First-principles data

[optB88-vdW] ZrTeSe (space group Cm) (remark: doubtful: it includes the strain energy of another functional's geometry): alloy formation enthalpy from the C2/m parent compounds ZrTe2 and ZrSe2 = 26.56 meV per atom